## Zr4SeS [C2/m]
DFT (LDA) results
density of states N(E) averaged over approximately E_F ± 0.4 eV: 0.633 states/eV per atom

## gallium selenide, 2D form, bilayer, 180° twist, Se on top of Se
HSEsol results
computed band gap E_g: 2.4 eV

## hexagonal PtTe [#194]
SevenNet-l3i5 (machine-learned potential) results
formation energy per atom: -0.2 eV per atom

## rhombohedral RuPtCoNi₂Al₃ [#160], 1/1 superlattice
MACE-MPA-0 (machine-learned potential) results
V/N: 13 Å^3/atom